Calculated properties

Q: What does HSE06 hybrid DFT give for a Ga–C defect pair (Ga_{Si}–Cᵢ) in 4H-SiC (lowest formation energy configuration for each q) (remark: its two charges lie on unlike sites or axes; not checked against measurements)?
A: The transition level above the valence band top at a hydrostatic volume change of -1.5% (+1/0) is 1.542 eV, the transition level above the valence band top at a hydrostatic volume change of +1.5% (+1/0) is 1.543 eV, the transition level above the valence band top at -2% biaxial strain in the (001) plane (+1/0) is 1.810 eV, the transition level above the valence band top at +2% biaxial strain in the (001) plane (+1/0) is 1.164 eV, the transition level above the valence band top at -1% strain under uniaxial stress along [100] in the most favourable orientation (+1/0) is 1.480 eV and the transition level above the valence band top at +1% strain under uniaxial stress along [100] in the most favourable orientation (+1/0) is 1.328 eV.

Task: estimate the HSE06 hybrid DFT result for S on N's site next to a vacancy of N in wurtzite GaN in P63mc (in its lowest form at each charge) (remark: the pair may not be bound; not checked against measurements).
Answer: transition level above the valence band top at a hydrostatic volume change of -1.5% (+2/+1) 2.387 eV, transition level above the valence band top at a hydrostatic volume change of +1.5% (+2/+1) 2.440 eV, transition level above the valence band top at -2% biaxial strain in the (001) plane (+2/+1) 2.287 eV, transition level above the valence band top at +2% biaxial strain in the (001) plane (+2/+1) 2.369 eV, transition level above the valence band top at -1% strain under uniaxial stress along [100] in the most favourable orientation (+2/+1) 2.327 eV and transition level above the valence band top at +1% strain under uniaxial stress along [100] in the most favourable orientation (+2/+1) 2.374 eV

Q: What does HSE06 hybrid DFT give for a C–Li defect pair (C_{Si}–Liᵢ) in low quartz (SiO₂) (lowest formation energy configuration for each q) (remark: the supercell may bias an open shell's anisotropy; not checked against measurements)?
A: The transition level above the valence band top at a hydrostatic volume change of -1.5% (+1/0) is 5.599 eV, the transition level above the valence band top at a hydrostatic volume change of +1.5% (+1/0) is 5.395 eV, the transition level above the valence band top at -2% biaxial strain in the (001) plane (+1/0) is 5.767 eV, the transition level above the valence band top at +2% biaxial strain in the (001) plane (+1/0) is 5.204 eV, the transition level above the valence band top at -1% strain under uniaxial stress along [100] in the most favourable orientation (+1/0) is 5.552 eV and the transition level above the valence band top at +1% strain under uniaxial stress along [100] in the most favourable orientation (+1/0) is 5.405 eV.

Task: estimate the HSE06 hybrid DFT result for a Ge–Zr defect pair (Ge_{Y}–Zr_{Y}) in cubic Y₂O₃ (lowest formation energy configuration for each q) (remark: the supercell may bias an open shell's anisotropy; not checked against measurements).
Answer: transition level above the valence band top at a hydrostatic volume change of -1.5% (-1/-2) 5.150 eV, transition level above the valence band top at a hydrostatic volume change of +1.5% (-1/-2) 5.037 eV, transition level above the valence band top at -2% biaxial strain in the (001) plane in the most favourable orientation (-1/-2) 5.158 eV, transition level above the valence band top at +2% biaxial strain in the (001) plane in the most favourable orientation (-1/-2) 4.956 eV, transition level above the valence band top at -1% strain under uniaxial stress along [110] in the most favourable orientation (-1/-2) 5.102 eV and transition level above the valence band top at +1% strain under uniaxial stress along [110] in the most favourable orientation (-1/-2) 5.083 eV